First-principles data

| Crystal | Space group | System | Theory | Average in-plane true stress at 0.8% biaxial strain [GPa] | Average in-plane true stress at 2% biaxial strain [GPa] | Average in-plane true stress at 4% biaxial strain [GPa] | Average in-plane true stress at 6% biaxial strain [GPa] | Average in-plane true stress at 8% biaxial strain [GPa] | Average in-plane true stress at 10% biaxial strain [GPa] |
|---|---|---|---|---|---|---|---|---|---|
| tantalum mononitride (TaN) | P$\bar{6}$m2 | WC-type structure, in biaxial tension in (11-20), equal strains in the plane, free along its normal | DFT (r2SCAN) | 6.39 | 15.4 | 28.6 | 39.1 | 46.8 | 51.7 |